orthorhombic TiGeO4 (space group Cmmm, No. 65), N_O center (next to 2 Ge and 1 Ti), doped with 25% nitrogen / r²SCAN / length of lattice vector a 6.426 Å / unit-cell parameter b 6.589 Å / c 2.932 Å / ⟨d⟩ from the doped site to its 3 NNs 1.985 Å / relative change in mean atomic volume 4.224 %